Within GGA-PBEsol, AlBN2 in R3m (remark: doubtful) is found to have a hole effective mass m_h* harmonically averaged over directions of 0.700 m0. Within GGA-PBEsol, BaSr2Sc4O9 in R-3m is found to have a hole effective mass m_h* harmonically averaged over directions of 1.258 m0, a Hill-averaged shear modulus G_H of 59.82 GPa, a polycrystalline Young's modulus (Hill) of 155.3 GPa, a second-order elastic constant C11 of 232.4 GPa and a second-order elastic constant C12 of 80.86 GPa. Within TM, Mg3N2 in P-3m1 (+1.5% biaxial strain in the (11-20) plane) is found to have a hole effective mass m_h* harmonically averaged over directions of 0.380 m0, an E_strain of 3.041 meV/atom and a mean in-plane normal stress in the tension-positive convention of 2.931 GPa. Mg3NiO4 in Cmmm was studied in GGA-PBEsol (remark: doubtful), where its hole effective mass m_h* harmonically averaged over directions equals 2.764 m0. YScOS2 in P4/nmm was studied in r²SCAN (remark: doubtful: the gap is so narrow that the bands may be inverted), where its hole effective mass m_h* harmonically averaged over directions equals 0.920 m0. B4P3As in I-42m was studied in GLLB-SC, where its hole effective mass m_h* harmonically averaged over directions equals 0.263 m0. Within WC, SrPbSn2O6 in I-42m is found to have a hole effective mass m_h* harmonically averaged over directions of 1.357 m0. Within GGA-PBEsol, MgBeGe2P4 in I-4 is found to have a hole effective mass m_h* harmonically averaged over directions of 0.287 m0, a Hill-averaged shear modulus G_H of 42.60 GPa, a polycrystalline Young's modulus (Hill) of 108.1 GPa, a second-order elastic constant C11 of 115.4 GPa and a second-order elastic constant C12 of 57.23 GPa. ordered In0.1Ga0.1Al0.8As0.4P0.6 in Pm (+0.75% biaxial strain in the (001) plane) was studied in WC, where its hole effective mass m_h* harmonically averaged over directions equals 0.284 m0. AgSbS16F6 in C2/c (at 2 GPa) was studied in r2SCAN+D3(BJ), where its hole effective mass m_h* harmonically averaged over directions equals 2.218 m0. Within r²SCAN, VPO5 in P42/mbc (+1% uniaxial strain along [001]) is found to have a hole effective mass m_h* harmonically averaged over directions of 4.657 m0, an E_strain of 0.721 meV/atom and a tension-positive uniaxial stress of 1.826 GPa. Within optB86b-vdW, BaMgYTaO6 in F-43m is found to have a hole effective mass m_h* harmonically averaged over directions of 1.284 m0. ZrMo2O8 in C2/m was studied in DFT-LDA, where its hole effective mass m_h* harmonically averaged over directions equals 2.175 m0. BiAlO3 in R3m was studied in GGA-PBEsol, where its hole effective mass m_h* harmonically averaged over directions equals 1.382 m0 and its median optical transition energy E_med equals 6.197 eV. Within vdW-DF2, C10H18Br2N4S2Sn in P-1 (+2.4% uniaxial strain along [010], other dimensions held) (remark: doubtful: the cells may differ in a second way, such as a distortion that only some of them made, so their differences needn't come from the stated change) is found to have a hole effective mass m_h* harmonically averaged over directions of 4.217 m0. Cs2AuBi in Cmcm was studied in TASK, where its hole effective mass m_h* harmonically averaged over directions equals 1.696 m0. Within rev-vdW-DF2, InGaS3 in Cmc21 (-0.5% uniaxial strain along [001]) is found to have a hole effective mass m_h* harmonically averaged over directions of 0.768 m0, an E_strain of 0.225 meV/atom and a tension-positive uniaxial stress of -0.528 GPa. Within r2SCAN+SOC, hexagonal La2O3 in P-3m1 (remark: doubtful) is found to have a hole effective mass m_h* harmonically averaged over directions of 1.956 m0. C6H6INO in P21 (at 1.5 GPa) was studied in r2SCAN+D3(BJ) (remark: doubtful: the cell isn't fully relaxed), where its hole effective mass m_h* harmonically averaged over directions equals 1.364 m0. Within rVV10, C20H14N4 in P-1 (at 1.5 GPa) is found to have a hole effective mass m_h* harmonically averaged over directions of 1.764 m0. Within r2SCAN+rVV10, HfSn4S8Se2 in P3m1 is found to have a hole effective mass m_h* harmonically averaged over directions of 0.337 m0. Within GGA-PBEsol, Sc2InB2N5 in P-1 is found to have a hole effective mass m_h* harmonically averaged over directions of 0.765 m0. CO2 in P6222 was studied in DFT-LDA (remark: doubtful), where its hole effective mass m_h* harmonically averaged over directions equals 1.699 m0. Sr2SeI2 in R-3m was studied in LDA (VWN), where its hole effective mass m_h* harmonically averaged over directions equals 0.745 m0. C2H8IN in C2/m (at 3 GPa) was studied in mTASK (remark: doubtful), where its hole effective mass m_h* harmonically averaged over directions equals 3.078 m0. Ti4IrRh3As4 in P-43m (on the lattice of Hf4IrRh3As4) was studied in MN15-L, where its hole effective mass m_h* harmonically averaged over directions equals 0.518 m0. C16H14IN3S2 in P1 (at 4.5 GPa) was studied in PBEsol+D3 (remark: doubtful), where its hole effective mass m_h* harmonically averaged over directions equals 5.744 m0. Within GGA-PBEsol, Sc3GaAl3N7 in R3m (+2% uniaxial strain along [1-100], other dimensions held) is found to have a hole effective mass m_h* harmonically averaged over directions of 0.601 m0, an E_strain of 5.313 meV/atom and a tension-positive uniaxial stress of 8.883 GPa. Within GGA-PBEsol, CsRb2CdF5 in Immm (-1.5% biaxial strain in the (100) plane) (remark: doubtful) is found to have a hole effective mass m_h* harmonically averaged over directions of 1.923 m0. ordered In0.4Al0.6P0.2As0.8 in Imm2 was studied in GGA-PBEsol, where its hole effective mass m_h* harmonically averaged over directions equals 0.171 m0. Within r2SCAN+D3(BJ), C6H6S4 in P21 (remark: doubtful) is found to have a hole effective mass m_h* harmonically averaged over directions of 3.132 m0. When unstrained CdSe (P63mc) is measured, the hole mass is 0.6 m_e (density-of-states). Within optB88-vdW, wurtzite CdSe in P6_3mc (+2.4% uniaxial strain along [1-100], other dimensions held) is found to have a hole effective mass m_h* harmonically averaged over directions of 0.138 m0, an E_strain of 3.301 meV/atom and a tension-positive uniaxial stress of 1.485 GPa.